Crystal  Space group  Case  Functional  Remark  Result
cubic Cd1 I3 K1  Pm-3m, #221  P = 8 GPa  WC  -  density of states within about 0.2 eV of the Fermi level 0.172 states/eV per atom
orthorhombic Co1 Fe1 Ni1  Imm2, #44  (001) plane strained biaxially by +3%, remaining dimensions unchanged  PBE  -  density of states within about 0.2 eV of the Fermi level 1.223 states/eV per atom; mean Fermi velocity 2.357 10⁵ m/s; spin polarisation near the Fermi level -74.18 %; largest spin moment on one atom 2.687 μB; energy relative to the unstrained cell 25.27 meV/atom; mean in-plane stress, positive in tension 11.47 GPa
tetragonal Hf2 N1  P4_2/mnm, #136  P = 8 GPa  SCAN  -  density of states within about 0.2 eV of the Fermi level 0.400 states/eV per atom
orthorhombic O1 Pd1 Pt1 Te1  Pmm2, #25  -  PBEsol  doubtful  density of states within about 0.2 eV of the Fermi level 0.177 states/eV per atom
hcp Hf  -  -  r2SCAN  -  density of states within about 0.2 eV of the Fermi level 0.668 states/eV per atom
orthorhombic Br1 Na2 P1 Pb1  Cmmm, #65  -  PBE  doubtful  density of states within about 0.2 eV of the Fermi level 0.191 states/eV per atom
trigonal Cr1 N3 Ti2  P-3m1, #164  [0001] axis strained by +4.5%, remaining dimensions unchanged  PBE  -  density of states within about 0.2 eV of the Fermi level 0.474 states/eV per atom; spin polarisation near the Fermi level 8.11 %; largest spin moment on one atom 2.469 μB; energy relative to the unstrained cell 22.93 meV/atom; uniaxial stress, positive in tension 17.76 GPa
tetragonal Co3 Fe4 Pd1  P4/mmm, #123  lattice parameters set to Fe4Co3Ni values  PBE  -  density of states within about 0.2 eV of the Fermi level 0.957 states/eV per atom; spin polarisation near the Fermi level -71.37 %; largest spin moment on one atom 2.772 μB
hexagonal Se4 Ta1 W1  P-6m2, #187  -  r2SCAN  -  density of states within about 0.2 eV of the Fermi level 0.422 states/eV per atom
AgBiSe2  P4/mmm  -  rSCAN  -  density of states within about 0.2 eV of the Fermi level 0.242 states/eV per atom
C15 CsBi2  -  lattice parameters set to RbBi2 values  AM05+SOC  doubtful: the k-mesh, or the interpolation on it, may be too coarse  density of states within about 0.2 eV of the Fermi level 0.537 states/eV per atom
V2Se5  I4/mmm  -  r2SCAN  -  density of states within about 0.2 eV of the Fermi level 0.684 states/eV per atom
NbPt2Se6  C2/m  -  LDA  -  density of states within about 0.2 eV of the Fermi level 0.622 states/eV per atom
rhombohedral Mo3 Nb5  R32, #155  -  LDA  doubtful  density of states within about 0.2 eV of the Fermi level 1.103 states/eV per atom
Mo2Ti3N5  I4/mmm  -  PBEsol  -  density of states within about 0.2 eV of the Fermi level 0.512 states/eV per atom
HfTi  Cmmm  -  PBE  -  density of states within about 0.2 eV of the Fermi level 1.942 states/eV per atom
tetragonal Cr2 Tl1  I4/mmm, #139  -  PBE  -  density of states within about 0.2 eV of the Fermi level 0.968 states/eV per atom; mean Fermi velocity 2.888 10⁵ m/s
AuCuSn8  C222  -  PBE  -  density of states within about 0.2 eV of the Fermi level 0.455 states/eV per atom
orthorhombic Cu1 O4 Sn3  Pmm2, #25  P = 4.5 GPa  r2SCAN  -  density of states within about 0.2 eV of the Fermi level 0.258 states/eV per atom; largest spin moment on one atom 0.000 μB
orthorhombic In1 Li1 O1 Te1  Pmm2, #25  under biaxial strain of -2.25% in the (001) plane  LDA  -  density of states within about 0.2 eV of the Fermi level 0.285 states/eV per atom; mean Fermi velocity 4.710 10⁵ m/s
Nb6NiZn  Pm-3  -  LAK  -  density of states within about 0.2 eV of the Fermi level 1.329 states/eV per atom
cubic Mo3 Si1  Fm-3m, #225  lattice parameters set to Fe3Si values  RPBE+SOC  -  density of states within about 0.2 eV of the Fermi level 0.482 states/eV per atom; mean Fermi velocity 6.136 10⁵ m/s
hexagonal Al1 Ge1 N1 Ti1  P-6m2, #187  P = 1.5 GPa  LDA  doubtful  density of states within about 0.2 eV of the Fermi level 0.297 states/eV per atom
hexagonal Bi1 Cr1 Ti1  P-62m, #189  -  r2SCAN  doubtful  density of states within about 0.2 eV of the Fermi level 0.452 states/eV per atom; spin polarisation near the Fermi level 23.91 %; largest spin moment on one atom 3.722 μB